With DFT (r2SCAN), we obtain for HfTiV4Mo2O20 [P1] a shear modulus of 35 GPa and a Young's modulus of 80 GPa. Calculations on the (110) surface of YPt3Cu6Au3 [Imm2] with DFT (r2SCAN) yield a surface energy of 1.35 J/m². With r²SCANh, we obtain for CuZn7Al7SnP8S8 [R3m] a net moment of 0.00 μB per atom. With a learned potential, on a structure that the potential relaxed and DFT didn't, we obtain for Mo8TcBi [P4/nmm] a volume by a learned potential, on a structure that it relaxed and DFT didn't of 16.67 Å³ per atom, a formation energy by a learned potential, on a structure that it relaxed and DFT didn't of 0.040 eV per atom and an energy above rivals by a learned potential, on a structure that it relaxed and DFT didn't of 40 meV per atom. Calculations on Cu2AuZn3(132) surface [Immm] with the study of adsorption in HSE06+D4 (starting from r²SCAN's structures) yield an adsorption energy of H by HSE06+D4 of -0.23 eV, an adsorption energy of CO by HSE06+D4 of -0.58 eV and an adsorption energy of H less that of CO by HSE06+D4 of 0.35 eV. Calculations on K4La10Te11(0001) surface [P-3m1] with r²SCAN+rVV10 yield a surface energy of 0.15 J/m². Calculations on Hf2TiNb4C5 [C2/m] with DFT (r2SCAN) yield a calculated band gap of 0.00 eV. Calculations on Sr16Co7PdMo8O48 [P-1] with hybrid DFT (HSE06) yield an energy of formation of -2.36 eV per atom. Calculations on HgCdSi2As4 [I-4] with DFT (r2SCAN) yield a calculated band gap of 0.58 eV. With DFT (r2SCAN), we obtain for HoSe2 [P4/nmm] (remark: 4f levels left out) a calculated band gap of 0.00 eV. With DFT (r2SCAN), we obtain for ScMg2Ir2 [I4/mmm] a bulk modulus of 105 GPa. With hybrid DFT (HSE06), we obtain for HfSn2O4 [P4_2/mbc] a calculated least direct gap of 2.68 eV and a calculated band gap with spin-orbit coupling of 2.66 eV.